First-principles data

At the r2SCAN meta-GGA level, trigonal AmCs₃Sb₂O₆ (P3̄m1) shows a V/N of 23.1 Å³/atom. At the r2SCAN+rVV10 level, monoclinic Nb₂TiTe₂Se₄ (Cm) shows a N(E_F) including spin-orbit coupling of 0.38 per eV per atom. According to r2SCAN shifted to the HSE06 gap, orthorhombic CsEuB₃H₁₂ (P2₁2₁2) has a direct absorption edge (α = 1 μm⁻¹) of 3.47 eV, a calculated excess of the optical onset over the energy gap of 0.07 eV, a direct absorption edge (α = 10 μm⁻¹) of 4.46 eV, a coefficient of direct absorption for 589 nm light of 0.00 per μm and an ideal PCE at 0.5 μm absorber thickness (direct transitions only) of 1.3 %. At the r2SCAN meta-GGA level, orthorhombic Ir₂RhMg (Imm2) shows a 450 nm reflectance of 66 %, a 550 nm reflectance of 65 %, a 633 nm reflectance of 66 % and a 650 nm reflectance of 66 %. According to r2SCAN meta-GGA, CuAu9In2 (P4/mmm) has a shear elastic modulus of 13.3 GPa, a Young's modulus of 38.6 GPa, a transverse contraction ratio of 0.45, a density of 16.2 g/cm^3, a K of 135 GPa and a universal anisotropy factor A_U of 0.57. According to r2SCAN+rVV10, monoclinic ScKGeS₄ (P2₁/m) has a hull distance of 43 meV/atom, a cohesive energy of 4.40 eV per atom and a density of 2.86 g/cm^3. According to r2SCAN meta-GGA, rhombohedral AlFe₈Sc₃ (R3m) has a resistivity–mean free path product along the worst axis of 44.4 ×10⁻¹⁶ Ω m². According to r2SCAN+rVV10, trigonal CaSr₂Te₃ (P3̄m1) has an in-plane (ab) hole effective mass of 0.65 m_e and a hole effective mass along c of 0.62 m_e. At the r2SCAN meta-GGA level, tetragonal double perovskite barium holmium tantalate shows an average electron effective mass of 0.68 m_e. At the r2SCAN+rVV10 level, tetragonal AlInHgSe₄ (I4̄) shows a hull distance of 2 meV/atom, a cohesive energy of 3.26 eV per atom, a density of 5.71 g/cm^3 and a formation energy E_f calculated with spin–orbit coupling (SOC) of -0.696 eV per atom. At the HSE06 hybrid DFT level, hexagonal WCa₃N₃ (P6₃/m) shows a calculated band gap of 0.00 eV. According to r2SCAN meta-GGA, orthorhombic AgCu₃Ba₄ (Pmm2) has a shortest Cu–Cu bond length of 2.52 Å, a nearest-neighbour bond length d(Cu–Ag) of 2.68 Å, a nearest-neighbour bond length d(Ba–Cu) of 3.22 Å and a nearest-neighbour bond length d(Ba–Ag) of 3.40 Å.